DFT results

non-crystalline Ga₄₀O₆₀, substitutional Mo impurity at the Ga site, mean value for the sites sampled
functional: HSE06
remark: this method missed its lab check; a learned potential made the glass
vertical trap level above the valence band edge for q = 0 → +1: 2.14 eV
vertical charge transition level below the CBM, charge 0 to +1: 1.61 eV
vertical trap level above the valence band edge for q = -1 → 0: 2.39 eV
vertical charge transition level below the CBM, charge -1 to 0: 1.35 eV

non-crystalline Hf₁₆.₆₇Si₁₆.₆₇O₆₆.₆₇, substitutional Ag impurity at the Hf site, mean value for the sites sampled
functional: HSE06
remark: this method missed its lab check; a learned potential made the glass; only 3 of 6 sites gave a value
vertical trap level above the valence band edge for q = -1 → 0: 0.25 eV
vertical charge transition level below the CBM, charge -1 to 0: 5.72 eV

non-crystalline Al₂₅Hf₁₂.₅O₆₂.₅, substitutional Si impurity at the Al site, mean value for the sites sampled
functional: HSE06
remark: this method missed its lab check; a learned potential made the glass; only 2 of 6 sites gave a value
vertical trap level above the valence band edge for q = 0 → -1: 5.55 eV
vertical charge transition level below the CBM, charge 0 to -1: 0.26 eV

non-crystalline Si₃₆.₃₆N₁₈.₁₈O₄₅.₄₅, substitutional W impurity at the Si site, mean value for the sites sampled
functional: HSE06
remark: this method missed its lab check in oxides; a learned potential made the glass; HSE06 spreads holes too much in silica
vertical trap level above the valence band edge for q = 0 → -1: 5.22 eV
vertical charge transition level below the CBM, charge 0 to -1: 0.24 eV
vertical trap level above the valence band edge for q = -1 → 0: 2.31 eV
vertical charge transition level below the CBM, charge -1 to 0: 3.14 eV